Computed values

| compound | symmetry | system | method | remark | result |
|---|---|---|---|---|---|
| Ba2TeSe | P4/mmm | 3 + 3 superlattice | DFT (PBEsol) | - | directional harmonic mean hole mass ⟨1/mh*⟩⁻¹ 0.380 m_e |
| C | - | isolated sheet, parallel-stacked bilayer with C in the hollow position | revTPSS | doubtful | electron work function 4.2 eV |